Calculated properties

formula; space group; case; theory; remark; result; observed
BiCrCl6; C2; -; DD-RSH-CAM; -; largest local magnetic moment (spin contribution) 3.036 Bohr magnetons; -
C4H12CuN2O4; P21/c; -; optB86b-vdW+U; -; largest local magnetic moment (spin contribution) 0.678 Bohr magnetons; -
PuBr3; P63/m; -; r2SCAN; -; largest local magnetic moment (spin contribution) 5.042 Bohr magnetons; -
NiNb2O6; P-421m; -; PBEsol; -; "largest local magnetic moment (spin contribution) 1.518 Bohr magnetons; energy difference ΔE with respect to the Cmmm ordered configuration -39.80 meV per atom"; -
KSmSe2; R-3m; +2% uniaxial strain parallel to [11-20]; r2SCAN; -; largest local magnetic moment (spin contribution) 5.016 Bohr magnetons; -
NaBaVF6; P312; +0.5% biaxial strain parallel to (0001); sX-LDA; -; largest local magnetic moment (spin contribution) 1.925 Bohr magnetons; -
Mg2MnBr6; R-3; -; vdW-DF-C09; -; largest local magnetic moment (spin contribution) 4.596 Bohr magnetons; -
O; R-3m; at 1.5 GPa; SCAN+rVV10; -; "largest local magnetic moment (spin contribution) 0.833 Bohr magnetons; median optical transition energy E_med 15.02 eV"; -
CoPt3; P4/nmm; on the lattice of CoMn3; LDA; doubtful; largest local magnetic moment (spin contribution) 0.657 Bohr magnetons; unstrained CoPt3 (L1_2 ordered, Pm-3m): ordered moment = 1.64 μB (for Co, bulk, chemically ordered, polarized neutron scattering)
MnCN2; P63/mmc; -; PBEsol+SOC; not the ground state; "largest local magnetic moment (spin contribution) 4.409 Bohr magnetons; largest absolute orbital contribution to an atom's magnetic moment 0.000 Bohr magnetons"; -
FeBr2; C2/m; lattice fixed to that of MnBr2; EV93; -; largest local magnetic moment (spin contribution) 3.526 Bohr magnetons; unstrained FeBr2 (hexagonal, P-3m1): ordered moment = 4.4 μB (for Fe, neutron diffraction)
SrBiFeNbO6; R3; -0.75% biaxial strain parallel to (0001); r2SCAN; -; "largest local magnetic moment (spin contribution) 3.538 Bohr magnetons; energy difference ΔE with respect to the unstrained lattice 1.232 meV per atom; average in-plane stress (tensile positive) -2.015 GPa"; -